formula  space group  case  theory  remark  lowest Γ-point phonon frequency excluding acoustic modes (imaginary reported as negative) [cm-1]
ordered Mg₀.₇₅Zn₀.₂₅O  Pm3̄m  (001) biaxial strain, ε = +1%  DFT (LDA)  doubtful  181.8
PbCdTe2  P3m1  -  MACE-MPA-0 (machine-learned potential)  -  17.94
TiMo2N3  P-3m1  -  DFT-PBE  -  101.0
HfWVC3  P-3m1  at 15 GPa  DFT-PBE  -  58.62
ReNb₃S₄Se₄  P3m1  -  GFN1-xTB (tight binding)  -  -34.58
Ga₂Al₅As₇  C2  C2 site ordering, fraction of unlike pairs = 48%  GFN1-xTB (tight binding)  -  65.84
ordered BaZr₀.₅Ti₀.₅O₃  P4/mmm  (100) biaxial strain, ε = +1%  rigid-ion Morse (force field)  -  101.3
W₂MoS₆  P3m1  (0001) biaxial strain, ε = +1.5%  rVV10  -  21.23